Calculated properties

Within MACE-MPA-0 (machine-learned potential), Hf₂NbWC₄ [C2/m] (remark: without LO-TO splitting) is found to have a top zone-centre optical mode of 663 cm^-1.